DFT results

We ran PBEsol on a tetragonal BaBe2N2(101) slab (I4/mcm) (9.3 Å thin film) and found that its theoretical lowest direct bandgap is 1.774 eV.

We ran HSE06 on the (010) surface of Cd3O2S (Cc) (11.3 Å film) and found that its theoretical lowest direct bandgap is 1.697 eV.

When a (001) film of Ba4PbAt4 (about 11 Å thick (on the ordered crystal's own axes)) is calculated with HSE06, the theoretical lowest direct bandgap is 0.812 eV.

When a monoclinic SrSnS2(001) slab (P2_1/m) (11.8 Å thin film) is calculated with HISS, the theoretical lowest direct bandgap is 0.992 eV.